Simulation summary

PBE0-D3(BJ)/SMD//B3LYP-D4 gives the aqueous cleavage of the B-N bond of B(NH2)(OH)-NHB(NH2)2 (a cluster model of boron nitride) by HF with H3O⁺ (3 further explicit waters, etchant at 1 mol/L, its parts already together, associative path) (remark: this method missed its lab check; no saddle was found, so a constrained structure stands in for it) a G_rel of the 3rd TS (B-N bond-breaking step, T = 25 °C, zero at isolated reactants) of -21.6 kJ/mol.
LC-ωPBE-D3(BJ)/SMD//B3LYP-D4 gives the aqueous cleavage of the Si-O bond of Si(OH)2-O in the ring Si(OH)2O(SiH2O) (a cluster model of strained SiO2) by water (3 further explicit waters, in pure water, associative path) (remark: this method missed its lab check; no saddle was found, so a constrained structure stands in for it) a G_rel of the 3rd TS (Si-O bond-breaking step, T = 25 °C, zero at isolated reactants) of 31.9 kJ/mol.
PBE0-D3(BJ)/SMD//B3LYP-D4 gives the aqueous scission of the silicon–oxygen bond in SiF3-OSiH3 (a molecular model for SiO2) by H3PO4 in the presence of H3O⁺ (3 extra explicit H2O, [preassociated etchant] = 1 M, associative mechanism) (remark: this method missed its lab check; no saddle was found, so a constrained structure stands in for it) a G_rel of the 3rd TS (Si-O bond-breaking step, T = 25 °C, zero at isolated reactants) of 57.8 kJ/mol.
LC-ωPBE-D3(BJ)/SMD//B3LYP-D4 predicts that the aqueous cleavage of the Si-O bond of Si(OH)3-OB(OH)3⁻ (a cluster model of borosilicate glass) by HF2⁻ with NH4⁺ (3 extra explicit H2O, [preassociated etchant] = 1 M, associative mechanism) (remark: this method missed its lab check; in ωB97M-V/SMD it lies below a neighboring minimum, so is no barrier from that side) has a G_rel of the 3rd TS (Si-O bond-breaking step, T = 25 °C, zero at isolated reactants) of 24.2 kJ/mol.
PBE0-D3(BJ)/SMD//B3LYP-D4 gives HF2⁻-mediated Sc–N bond scission in the ScN model cluster ScCl2(H2O)-NHSc(OH)2(H2O) in water (3 added explicit waters, c(etchant) = 1 mol/L, via initial addition of the new group to the metal) (remark: this method missed its lab check; no saddle was found, so a constrained structure stands in for it; includes the metal's uptake of water; the metal may hold too few waters; forms with a further bridge, which can be much lower, were left out) a ΔG(isolated reactants → TS3) at 25 °C with Sc-N bond breaking and H transfer in TS3 of -85.9 kJ/mol.
LC-ωPBE-D3(BJ)/SMD//B3LYP-D4 gives the aqueous cleavage of the Si-H bond of Si(OH)3-H by NH2O⁻ (3 further explicit waters, etchant at 1 mol/L, associative path) (remark: this method missed its lab check; in ωB97M-V/SMD it lies below a neighboring minimum, so is no barrier from that side) a Gibbs free energy of TS3 (H transfer) relative to the separated reactants at 25 °C of 17.6 kJ/mol.
LC-ωPBE-D3(BJ)/SMD//B3LYP-D4 gives the aqueous cleavage of the Si-O bond of Si(OH)F2-OSi(OH)3 (a cluster model of SiO2) by acid hydrolysis with H3O⁺ (3 further explicit waters, etchant at 1 mol/L, associative path) (remark: this method missed its lab check; in ωB97M-V/SMD it lies below a neighboring minimum, so is no barrier from that side; probably too high, as the hydronium must stay beside the bond) a Gibbs free energy of TS3 (H transfer) relative to the separated reactants at 25 °C of 68.9 kJ/mol.